DFT results

| formula | symmetry | case | method | remark | result |
|---|---|---|---|---|---|
| ZnGa2GeO6 | P-3m1 | - | BEEF-vdW | - | isotropic shear modulus μ (Hill approximation) 35.12 GPa; Young's modulus (Voigt–Reuss–Hill average) 88.86 GPa; elastic stiffness c11 229.3 GPa; elastic stiffness c12 97.36 GPa; elastic stiffness c13 16.53 GPa; elastic stiffness c33 46.12 GPa |
| Hg4ZnSe2Te3 | R3m | - | Stillinger-Weber (force field) | - | bulk modulus 48 GPa |
| KScHfTiO6 | F-43m | - | MACE-MPA-0 (machine-learned potential) | - | mean atomic volume 12.6 Å³ per atom |
| Y2Hf3ScRh6 | I4mm | - | PET-OMat-S (machine-learned potential) | - | elastic stiffness c44 42.48 GPa; polycrystalline Poisson's ratio ν (Hill average) 0.349; polycrystalline longitudinal sound velocity 4.368 km/s; S-wave velocity of the polycrystalline material 2.101 km/s; elastic-constant Debye temperature TD 266.6 K |
| Zr4Ir4FeCoNi2Al4 | I-42m | +4.5% biaxial strain parallel to (001) | PBEsol | doubtful | largest atomic spin magnetic moment 0.877 μB |
| Cd6ZnS2Se5 | R3m | - | r2SCAN | - | lattice constant a 4.235 angstrom; lattice parameter c 72.99 angstrom; mass per unit volume 5.268 g/cm^3; average nearest-neighbour interatomic distance 2.566 angstrom; shortest Se–X distance (X in the first shell) 2.451 angstrom; distance from Se to its farthest first-shell neighbor 2.655 angstrom |
| ZrPt2S6 | C2/m | - | LDA | - | electron effective mass 0.86 m₀ |
| AlAuB4 | P6/mmm | P = 12 GPa | HSE06 | - | DOS near EF (about ±0.2 eV) 0.087 states/eV per atom |
| C4H4N8O2 | P21/c | - | PET-OMAD-S+D3(BJ) (machine-learned potential) | without LO-TO splitting | top zone-centre optical mode 3187 cm-1 |
| TaNiPt | C2/m | P = 4.5 GPa | r2SCAN | - | distance from Ta to its farthest first-shell neighbor 2.808 angstrom; volume strain εV -1.782 % |
| LiGaSe2 | I-42d | - | PET-MAD-S 1.6+D3(BJ) (machine-learned potential) | without LO-TO splitting | top zone-centre optical mode 358 cm-1 |
| Li8In | I4/mmm | - | PET-OMat-S (machine-learned potential) | doubtful: it relaxed to a cell whose proportions differ from the given one's by over 8% | elastic stiffness c44 11.56 GPa; polycrystalline Poisson's ratio ν (Hill average) 0.332; polycrystalline longitudinal sound velocity 4.003 km/s; S-wave velocity of the polycrystalline material 2.007 km/s; elastic-constant Debye temperature TD 250.5 K |
| C18H10Cl2N2O4 | P2_1/c | P = 4 GPa | PET-MAD-S 1.6+D3(BJ) (machine-learned potential) | - | lowest optical phonon frequency at Γ (imaginary shown as negative) 55.22 cm-1 |
| CuZr | Cm | - | PBEsol | - | mean atomic volume 16.9 Å³ per atom |
| Co2Ag3Al3 | P4/mmm | at 5 GPa | PBEsol | - | DOS near EF (about ±0.2 eV) 0.464 states/eV per atom; spin polarization near the Fermi level 5.47 %; largest atomic spin magnetic moment 0.449 μB; magnetocrystalline anisotropy K per atom (K > 0 for an easy axis) -0.002 meV per atom; E_MCA/V (easy axis positive) -0.026 MJ/m³; M_orb for the most magnetic atomic species 0.022 μB |
| Ta2Ag3 | I4/mmm | lattice parameters set to Ta2Cu3 values | r2SCAN | - | average nearest-neighbour interatomic distance 2.676 angstrom; avg. NN distance at the Ag site (12 neighbors) 2.711 angstrom |